Simulation summary

Crystal	Symmetry	Case	Functional	Calculated energy gap [eV]
CsIn3	I-4m2	-1% uniaxial strain along [001]	HSE06 hybrid DFT	0.2